At the PET-MAD-S 1.6 (machine-learned potential) level, CuPAsN (C2) shows an energy of mixing from CuPN2 and CuPAs2 in the I-42d structure of 210.4 meV/atom. At the PBEsol level, Cu4P4As3N5 (P1) (remark: doubtful: the cell and its end members may not have kept one structure) shows an energy of mixing from CuPN2 and CuPAs2 in the I-42d structure of 195.4 meV/atom.